galena (PbS) (Fm-3m), Na on Pb's site
functional: HSE06
remark: this method missed its lab check
most positive thermodynamically stable charge state: 0.00 e
lowest stable charge state: -1 e

TiF3 adsorbed on Si/Ti-terminated C54-TiSi2(131) (axes a < b < c)
functional: detailed balance with unit sticking on RPBE//rev-vdW-DF2
remark: the same calculation in rev-vdW-DF2 missed its lab check on binding energies
log10 of the desorption rate constant in s⁻¹ at 200 °C: -13.8
log10 of the desorption rate constant in s⁻¹ at 300 °C: -8.3
log10 of the desorption rate constant in s⁻¹ at 400 °C: -4.5

antipolar orthorhombic Pbca Hf0.5Zr0.5O2 with cation fractions of 6.25% aluminum and 6.25% phosphorus, stress-free, one quasi-random Hf14Zr14Al2P2O64 cell
functional: LDA
remark: not checked against measurements
calculated band-gap energy (counting any defect levels): 3.38 eV

cubic Y2O3 (Ia-3), Hf on Y's site, on the Y site with 6 O neighbours at a mean 2.28 Å, net spin 0 μB at charge +1 and 1 μB at charge 0, in a metastable form at charge +1
functional: HISS
remark: such values missed their lab check
reorganization energy in charge state +1, from the optimized geometry of charge state 0: 1.41 eV
HR factor, q = +1, starting at the q = 0 geometry: 36
effective mode energy in charge state +1, one-dimensional +1/0 configuration coordinate: 34 meV
effective mode energy in charge state 0, one-dimensional +1/0 configuration coordinate: 34 meV

monoclinic ZrO2, interstitial O (O_i), net spin 1 μB at charge +1 and 0 μB at charge 0
functional: r²SCAN
remark: one charge is never the lowest (negative U); such values missed their lab check
reorganization energy in charge state 0, from the optimized geometry of charge state +1: 1.60 eV

PH2* → PH* + H* step on the (101) face of Al/Cu-terminated θ-CuAl2
functional: RPBE//rev-vdW-DF2
intrinsic activation energy of the surface step, from the adsorbed reactant: 0.74 eV

alpha-quartz SiO2 (P3221), C–K complex (C_Si–K_i), charge 0, spin 1/2, about C1 symmetry, nucleus: O with 1 C at 1.38 Å, 1 Si at 1.64 Å and 1 K at 2.80 Å, 1.38 Å from the atom with the most spin
functional: HSE06
¹⁷O A_iso: -9.77 MHz
anisotropic part b of the ¹⁷O hyperfine interaction (A∥ = a_iso + 2b): -16.8 MHz
quadrupolar coupling constant χ of oxygen-17: -9.18 MHz
quadrupole asymmetry parameter: 0.46
spin-up minus spin-down electron count in the atom's Voronoi cell: 0.087 electrons
integrated s spin density inside the atomic PAW sphere: 0.001 electrons

(0001) face of 4H-SiC with each surface silicon capped by a single OH group, band of the bend of OH bonded to Si (9 modes per cell) at the reacting site before the step O-H* + MoO2Cl2 → O-MoO2Cl* + HCl, 1.0 nm² cell
functional: rev-vdW-DF2
remark: not checked against measurements; an idealized termination
absolute IR intensity A per cell (E-field perpendicular to the surface): 270 km/mol

HfZrO4 (Pc), Al–H complex (Al_Hf–H_i), polar orthorhombic phase, Hf and Zr in alternate (001) planes, charge +1, spin 1/2, about C1 symmetry, nucleus: Zr with 7 O at 2.04 to 2.29 Å, 2.28 Å from the atom with the most spin
functional: HSE06
remark: a lower, rearranged state exists; the isotropic part is numerically unsure by about 3 MHz; the isotropic part lacks core polarization
⁹¹Zr isotropic hyperfine coupling constant: 8.90 MHz

a-Ga-Zn-O (cation ratio Ga:Zn = 1:2), O atom (bonded to 2 Ga and 1 Zn; 3.99 Å from the defect) at interstitial H (charge -1; as H on metal; nearest metals Zn at 1.6 Å, Zn at 1.8 Å, Ga at 3.2 Å, Ga at 3.4 Å and Zn at 3.5 Å)
functional: r²SCAN
remark: not checked against measurements; a learned potential made the glass; usually not the lowest form at this charge; includes a lasting rearrangement of the glass; without the cell's charged background, about 0.2 eV higher per unit of positive charge; with the core hole its sign may differ
initial-state ΔBE(O 1s) vs. the O mean in the defect-free film: 0.41 eV
ΔEB(O 1s, initial state) with respect to the same site in the defect-free cell: -0.11 eV

Ta at the Σ7 (321)[-111] symmetric tilt grain boundary in fcc Ir, substituting for Ir, 1.21 solute atoms per nm²
functional: r²SCAN + Landauer transport
remark: this method missed its lab check on pure metals' clean boundaries; may not be converged
added area-specific resistance vs. the undoped boundary: 0.033 fΩ m²
specific resistance (resistance × area): 0.788 fΩ m²
R̄: 61.2 %
conductance per area from the Landauer formula: 0.7767 ×10¹⁵ S/m²

a-In-Zn-O (cation ratio In:Zn = 1:5), O atom (bonded to 2 In and 2 Zn; 3.89 Å from the defect) at interstitial H (charge +1; as a hydroxyl; nearest metals Zn at 2.3 Å, Zn at 2.4 Å, Zn at 2.5 Å, Zn at 2.6 Å and Zn at 3.1 Å)
functional: HSE06 on r²SCAN geometries
remark: such values missed their lab check; a learned potential made the glass
C_Q (e²qQ/h) of ¹⁷O: 2.44 MHz